Calculations on the hafnium zirconium oxide Hf$_3$ZrO$_8$ (P2$_1$) with DFT-PBE (remark: doubtful: it includes the strain energy of another functional's geometry) yield an E$_{mix}$ (ref. HfO$_2$ and ZrO$_2$, both Pbca) of -0.457 meV atom⁻¹.